{"formula": "BaSrTeSe", "sg": "R3m", "xc": "r2SCAN+rVV10 and r2SCAN", "frequency ω of the strongest infrared-active mode [cm-1]": 119, "integrated molar absorption coefficient of the strongest IR band [km/mol]": 437, "summed IR intensity ΣI_IR [km/mol]": 694, "highest polar LO phonon frequency [cm-1]": 175}
{"formula": "rhombohedral Sr3Fe2(SeO3)6", "sg": "R-3c", "xc": "r2SCAN+U and HSE06", "frequency ω of the strongest infrared-active mode [cm-1]": 655, "integrated molar absorption coefficient of the strongest IR band [km/mol]": 3030, "summed IR intensity ΣI_IR [km/mol]": 18204, "highest polar LO phonon frequency [cm-1]": 868}
{"formula": "orthorhombic gallium iridium sulfide (GaIrS)", "sg": "Pmn2_1", "xc": "r²SCAN", "frequency ω of the strongest infrared-active mode [cm-1]": 268, "integrated molar absorption coefficient of the strongest IR band [km/mol]": 155, "summed IR intensity ΣI_IR [km/mol]": 672, "highest polar LO phonon frequency [cm-1]": 419}
{"formula": "tetragonal yttrium copper oxide (Y2CuO4)", "sg": "I4/mmm", "xc": "r2SCAN and HSE06", "frequency ω of the strongest infrared-active mode [cm-1]": 294, "integrated molar absorption coefficient of the strongest IR band [km/mol]": 1504, "summed IR intensity ΣI_IR [km/mol]": 5474, "highest polar LO phonon frequency [cm-1]": 701}
{"formula": "triclinic strontium zinc iridium oxide (Sr2ZnIrO6)", "sg": "P-1", "xc": "r2SCAN and HSE06", "frequency ω of the strongest infrared-active mode [cm-1]": 618, "integrated molar absorption coefficient of the strongest IR band [km/mol]": 1678, "summed IR intensity ΣI_IR [km/mol]": 10154, "highest polar LO phonon frequency [cm-1]": 741}
{"formula": "LaGaTiO5", "sg": "C2/c", "xc": "r²SCAN", "frequency ω of the strongest infrared-active mode [cm-1]": 267, "integrated molar absorption coefficient of the strongest IR band [km/mol]": 1410, "summed IR intensity ΣI_IR [km/mol]": 10869, "highest polar LO phonon frequency [cm-1]": 763}
{"formula": "triclinic SrV2(P2O7)2", "sg": "P-1", "xc": "r2SCAN+U and HSE06", "frequency ω of the strongest infrared-active mode [cm-1]": 1163, "integrated molar absorption coefficient of the strongest IR band [km/mol]": 2956, "summed IR intensity ΣI_IR [km/mol]": 19380, "highest polar LO phonon frequency [cm-1]": 1288}
{"formula": "Ba7Pt(BO3)6", "sg": "R-3", "xc": "r²SCAN", "frequency ω of the strongest infrared-active mode [cm-1]": 1120, "integrated molar absorption coefficient of the strongest IR band [km/mol]": 7480, "summed IR intensity ΣI_IR [km/mol]": 24787, "highest polar LO phonon frequency [cm-1]": 1342}
{"formula": "pseudowollastonite-type SrGeO3", "xc": "r²SCAN", "frequency ω of the strongest infrared-active mode [cm-1]": 815, "integrated molar absorption coefficient of the strongest IR band [km/mol]": 524, "summed IR intensity ΣI_IR [km/mol]": 2495, "highest polar LO phonon frequency [cm-1]": 893}
{"formula": "triclinic Tl2Zn(H2P2O7)2·2H2O", "sg": "P-1", "xc": "r²SCAN", "frequency ω of the strongest infrared-active mode [cm-1]": 2617, "integrated molar absorption coefficient of the strongest IR band [km/mol]": 8638, "summed IR intensity ΣI_IR [km/mol]": 37256, "highest polar LO phonon frequency [cm-1]": 3451}
{"formula": "trigonal indium gallium fluoride (InGaF6)", "sg": "P-31c", "xc": "r²SCAN", "frequency ω of the strongest infrared-active mode [cm-1]": 525, "integrated molar absorption coefficient of the strongest IR band [km/mol]": 463, "summed IR intensity ΣI_IR [km/mol]": 1993, "highest polar LO phonon frequency [cm-1]": 628}
{"formula": "monoclinic indium selenide (In2Se5)", "sg": "Cc", "xc": "r2SCAN+rVV10 and r2SCAN", "frequency ω of the strongest infrared-active mode [cm-1]": 173, "integrated molar absorption coefficient of the strongest IR band [km/mol]": 239, "summed IR intensity ΣI_IR [km/mol]": 986, "highest polar LO phonon frequency [cm-1]": 253}
{"formula": "orthorhombic yttrium indium chloride (Y2InCl7)", "sg": "Pnma", "xc": "r2SCAN+rVV10 and r2SCAN", "frequency ω of the strongest infrared-active mode [cm-1]": 232, "integrated molar absorption coefficient of the strongest IR band [km/mol]": 507, "summed IR intensity ΣI_IR [km/mol]": 2000, "highest polar LO phonon frequency [cm-1]": 299}
{"formula": "trigonal Mg2Ga2Se4S", "sg": "P-3m1", "xc": "r2SCAN+rVV10 and r2SCAN", "frequency ω of the strongest infrared-active mode [cm-1]": 234, "integrated molar absorption coefficient of the strongest IR band [km/mol]": 1330, "summed IR intensity ΣI_IR [km/mol]": 2869, "highest polar LO phonon frequency [cm-1]": 354}
{"formula": "RbFe3(SeO4)2(OH)6", "sg": "R-3m", "xc": "r2SCAN+U and HSE06", "frequency ω of the strongest infrared-active mode [cm-1]": 3574, "integrated molar absorption coefficient of the strongest IR band [km/mol]": 3362, "summed IR intensity ΣI_IR [km/mol]": 18593, "highest polar LO phonon frequency [cm-1]": 3618}
{"formula": "Ag5AuF8", "sg": "I-4", "xc": "r²SCAN", "frequency ω of the strongest infrared-active mode [cm-1]": 529, "integrated molar absorption coefficient of the strongest IR band [km/mol]": 620, "summed IR intensity ΣI_IR [km/mol]": 2090, "highest polar LO phonon frequency [cm-1]": 544}
{"formula": "monoclinic rubidium beryllium fluoride (RbBe2F5)", "sg": "C2", "xc": "r²SCAN", "frequency ω of the strongest infrared-active mode [cm-1]": 938, "integrated molar absorption coefficient of the strongest IR band [km/mol]": 888, "summed IR intensity ΣI_IR [km/mol]": 2924, "highest polar LO phonon frequency [cm-1]": 1050}
{"formula": "monoclinic CaAsP", "sg": "C2", "xc": "r²SCAN", "frequency ω of the strongest infrared-active mode [cm-1]": 251, "integrated molar absorption coefficient of the strongest IR band [km/mol]": 237, "summed IR intensity ΣI_IR [km/mol]": 637, "highest polar LO phonon frequency [cm-1]": 417}
{"formula": "SrBe3O4", "sg": "P-62c", "xc": "r²SCAN", "frequency ω of the strongest infrared-active mode [cm-1]": 1004, "integrated molar absorption coefficient of the strongest IR band [km/mol]": 1316, "summed IR intensity ΣI_IR [km/mol]": 5833, "highest polar LO phonon frequency [cm-1]": 1109}
{"formula": "HgCdS2", "sg": "R3m", "xc": "r2SCAN+rVV10 and r2SCAN", "frequency ω of the strongest infrared-active mode [cm-1]": 191, "integrated molar absorption coefficient of the strongest IR band [km/mol]": 792, "summed IR intensity ΣI_IR [km/mol]": 1402, "highest polar LO phonon frequency [cm-1]": 297}
{"formula": "triclinic Cu3(PO4)2", "sg": "P-1", "xc": "r2SCAN and HSE06", "frequency ω of the strongest infrared-active mode [cm-1]": 1097, "integrated molar absorption coefficient of the strongest IR band [km/mol]": 2109, "summed IR intensity ΣI_IR [km/mol]": 9176, "highest polar LO phonon frequency [cm-1]": 1204}
{"formula": "orthorhombic lanthanum cobalt oxide (La3CoO6)", "sg": "Cmc2_1", "xc": "r2SCAN+U and HSE06", "frequency ω of the strongest infrared-active mode [cm-1]": 274, "integrated molar absorption coefficient of the strongest IR band [km/mol]": 998, "summed IR intensity ΣI_IR [km/mol]": 8793, "highest polar LO phonon frequency [cm-1]": 667}
{"formula": "Na5InS4", "sg": "P21/m", "xc": "r²SCAN", "frequency ω of the strongest infrared-active mode [cm-1]": 248, "integrated molar absorption coefficient of the strongest IR band [km/mol]": 381, "summed IR intensity ΣI_IR [km/mol]": 2302, "highest polar LO phonon frequency [cm-1]": 342}
{"formula": "orthorhombic YOF", "sg": "Pnma", "xc": "r²SCAN", "frequency ω of the strongest infrared-active mode [cm-1]": 264, "integrated molar absorption coefficient of the strongest IR band [km/mol]": 403, "summed IR intensity ΣI_IR [km/mol]": 1783, "highest polar LO phonon frequency [cm-1]": 591}